DFT results

S1 Se2 in #5 / r2SCAN / heat of formation: 0.0 eV atom⁻¹
As6 K3 P1 in #76 / r²SCAN+rVV10 / heat of formation: -0.4 eV atom⁻¹
Au1 Ca1 Cu4 in #65 / r2SCAN / heat of formation: -0.2 eV atom⁻¹
Sc2TiS5 in C2 / r2SCAN / heat of formation: -1.9 eV atom⁻¹
β-VO(PO4) in #62 / HSE06 / heat of formation: -2.3 eV atom⁻¹ [observed: VO(PO4) (phase not stated): formation enthalpy -1658.5 kJ/mol (298 K)]
O8 Pt2 Sn1 Zn2 in #58 / r2SCAN / heat of formation: -1.2 eV atom⁻¹
Cu5 Te4 in #25 / r2SCAN / heat of formation: -0.1 eV atom⁻¹
Ge5 Si4 Sn1 in #82 / HSE06 / heat of formation: 0.0 eV atom⁻¹
Bi1 H1 Sr1 Zn1 in #129 / HSE06 / heat of formation: -0.5 eV atom⁻¹
In1 Se4 Ta1 Tl2 in #121 / r²SCAN+rVV10 / heat of formation: -0.6 eV atom⁻¹
As1 Be2 P3 Sn2 in #5 / r2SCAN / heat of formation: -0.3 eV atom⁻¹
O11 V2 W2 in #166 / r²SCAN+U / heat of formation: -2.2 eV atom⁻¹
Mg2 S8 Sb1 Sc3 in #166 / HSE06 / heat of formation: -1.6 eV atom⁻¹
Cu1 O1 in #84 / r²SCAN+U / heat of formation: -0.8 eV atom⁻¹ [observed: Cu1 O1 (monoclinic, C2/c): formation enthalpy -157.3 kJ/mol]
Cu2MnTi2O8 in C2/m / r²SCAN+U / heat of formation: -2.1 eV atom⁻¹
Pd1 Se2 Tl2 in #55 / HSE06 / heat of formation: -0.4 eV atom⁻¹